Calculated properties

## molybdenite (MoS$_{2}$) in P6$_{3}$/mmc, nearest-neighbor $\mathrm{Ti_{Mo}}$–$\mathrm{O_{S}}$ pair, 2H polytype, at the measured lattice, charge -2, atom: O with 1 Ti at 2.02 Å and 2 Mo at 2.06 Å, part of the defect
HSE06 ΔSCF on r2SCAN geometries results
remark: such values missed their lab check
O 1s core-level shift with respect to O_S in the 0 charge state: -1.32 eV

## 8-formula-unit BaTiO$_{3}$ perovskite supercell with 2 La substituted for Ba and 2 Sc for Ti, one quasi-random cell, stress-free
HSE06 on r2SCAN+rVV10 geometries results
remark: not checked against measurements
energy with respect to 0.75 BaTiO$_{3}$ + 0.25 LaScO$_{3}$ in their perovskite phases: 6.6 meV per formula unit

## GaP, $\mathrm{Hf_{Ga}}$, net spin 1 μB at charge 0 and 2 μB at charge -1
HISS results
remark: such barriers missed their lab check, and real ones can be far lower
height of the crossing point above the initial-state minimum in the configuration coordinate diagram, electron capture at q = 0: 0.01 eV
nonradiative electron capture barrier in the Marcus approximation, charge state 0 before capture: 0.01 eV

## H$_{2}$SO$_{4}$ attack on an In(OH)$_{2}$(H$_{2}$O)-OIn(OH)$_{2}$(H$_{2}$O) cluster representing In$_{2}$O$_{3}$ with In–O bond rupture in aqueous medium, 3 further explicit waters, etchant at 1 mol/L, its parts already together, an alternative to the lowest path found, a path on which the metal first binds the new group
PBE0-D3(BJ)/SMD//B3LYP-D4 results
remark: this method missed its lab check; the metal has fewer neighbors than in many solids, so may react far more easily than its film; the metal may hold too few waters; ωB97M-V's barriers on metals are below measured ones; forms with a further bridge, which can be much lower, were left out
Δ‡G at 25 °C (greatest increase from the reactants or any preceding local minimum): 49.6 kJ mol⁻¹

## the aqueous cleavage of the Si-N bond of SiF3-NHBH2 (a cluster model of SiBN) by acid hydrolysis with H3O⁺, 3 further explicit waters, etchant at 1 mol/L, associative path
ωB97M-V/SMD//B3LYP-D4 results
remark: this method missed its lab check; probably too high, as the hydronium must stay beside the bond
electronic complexation energy (reactant complex minus separated reactants): -20.2 kJ mol⁻¹
electronic energy of TS1 (Si–O bond formation) relative to the isolated reactants: -17.9 kJ mol⁻¹
first-intermediate (adduct) electronic energy relative to the free reactants: -26.6 kJ mol⁻¹
electronic energy of transition state 2, where the silicon–oxygen bond forms, relative to infinitely separated reactants: 21.0 kJ mol⁻¹
electronic energy change on forming the second intermediate (an adduct) from the isolated reactants: -9.1 kJ mol⁻¹
electronic energy of the third transition state (hydrogen transfer) with respect to the separated reactants: 4.3 kJ mol⁻¹

## zinc blende ZnO with Al on 8.33% of the cation sites and compensating vacancies on 4.17% of the cation sites, stress-free, one quasi-random Zn42Al4O48 cell
r2SCAN+rVV10 results
remark: not checked against measurements
E − E$_{wz}$: 22.1 meV per formula unit

## the transition state of the gas-phase protolysis Pt(CH3)CpF2 + HF → PtCpF3 + CH4, singlet path
ωB97X-D3(BJ) results
interatomic distance R(H-C) of the incipient bond: 1.16 Å
BO_Mayer(H–C) of the forming bond: 0.76

## the aqueous cleavage of the Ge-Ge bond of GeH2(GeH3)-GeH3 (a cluster model of germanium) by F⁻, no further explicit waters, etchant at 1 mol/L, direct path with no adduct
r2SCAN-D4/SMD//B3LYP-D4 results
remark: this method missed its lab check; rough, as its top isn't a saddle; with so few waters the barrier may be far off; ωB97M-V's barriers for Ge and SiGe are far above those from measured etch rates
Δ‡G at 25 °C (greatest increase from the reactants or any preceding local minimum): 57.2 kJ mol⁻¹
log10 of the pseudo-first-order Eyring rate constant per bond in s⁻¹ at 25 °C and 1 mol/L etchant: 2.8

## bare MgO (100) substrate, Al atom (in C2H6Al; bonded to 2 C, and to 2 O and 2 Mg of the surface) of the adsorbed product of the step AlMe3 → AlMe2* + Me*, coverage 0.71 per nm²
PBEsol ΔSCF on r2SCAN+rVV10 geometries results
remark: its lab check passed, but had no case like this; its calibration, in a metal, may not carry over; the product may have lower forms
binding energy E$_{b}$ of the aluminum 2p3/2 level with respect to the vacuum level of the surface without adsorbates (calibrated to one measured line): 77.34 eV

## GaF$_{3}$(01-12), fivefold site, reaction Ga* + 3 F* + 2 N2H4(g) → Ga vacancy + GaF3(N2H4)2(g) at a top Ga atom (originally bonded to 5 F), 2.01 nm² cell
HSE06-D3(BJ)//r2SCAN+rVV10 results
remark: not checked against measurements
ΔE$_{rxn}$ per atom removed (overall reaction): 1.59 eV

## unsupported 8-cation-layer (101) slab cleaved from ferroelectric o-Hf$_{0.5}$Zr$_{0.5}$O$_{2}$ (Pca21), polar axis c, Hf and Zr in alternate planes, with 3 × (O added as a peroxide) on each face per 37 Å² cell
r2SCAN+rVV10 results
remark: not checked against measurements
mean bond length of peroxide O bound to 3 cations (at the polarization's negative face): 2.17 Å
mean Bader charge of peroxide O bound to 3 cations (at the polarization's negative face): -0.79 e

## F-43m InP host with boron incorporated at 1.56% of the indium lattice positions (3.1×10²⁰ cm⁻³), periodic array of neutral dopants, at the undoped r2SCAN+rVV10 lattice, no spin-orbit coupling
LAK on r2SCAN geometries results
remark: not checked against measurements
cell volume times rms matrix element of the dopant potential between conduction states separated by 0.93 Å⁻¹ and lying 0.88 eV from the band edge: 250 eV Å³

## interstitial Ga in a-SiCN:H with 21 at.% H, Fermi level at mid-gap
r2SCAN+rVV10 on r2SCAN geometries results
remark: not checked against measurements; the glass is a bond-switching model; the guest binds to a flaw of the glass in some cells
thermodynamically stable charge state: 1 e

## Ge on W's site in amorphous Ni55W45, mean over sites
r2SCAN meta-GGA results
remark: not checked against measurements; a learned potential made the glass; only 1 site gave a value
E$_{sub}$ (vs. bulk Ge and bulk W): -0.09 eV

## RuHCl$_{3}$ + AlH$_{3}$ → RuH$_{2}$Cl$_{2}$ + AlH$_{2}$Cl (gas-phase ligand exchange)
ωB97X-D3(BJ) results
d(Ru–H) of the new bond in the first product: 1.54 Å
MBO(Ru–H) for the new bond in the first product: 0.95
Hirshfeld stockholder charge on the first product's ruthenium atom: 0.44 e
Al-Cl bond length in the second product (bond formed by the reaction): 2.10 Å
Mayer bond index for the Al-Cl bond formed in the second product: 1.18
Hirshfeld atomic charge of Al in the second reaction product: 0.52 e

## a-InGaZnO$_{4}$ (low density, 5.24 g/cc), O atom (bonded to 2 In and 2 Zn; 2.70 Å from the defect) at an O vacancy with one H 3.9 Å away (charge -1; as H on metal; the missing O was bonded to 2 In and 1 Ga; the metals nearest to the vacant site are In at 1.6 Å, In at 2.0 Å, In at 2.9 Å, In at 3.5 Å and Ga at 3.5 Å)
r2SCAN meta-GGA results
remark: not checked against measurements; a learned potential made the glass; metals trap two of the electrons, and in HSE06 such forms are almost never as stable as charge +1; without the cell's charged background, about 0.2 eV higher per unit of positive charge; with the core hole its sign may differ
initial-state O 1s core-level binding energy shift relative to the O average in the defect-free film: -0.11 eV
O 1s binding energy shift without final-state effects, relative to the same atom in the absence of the defect: 0.13 eV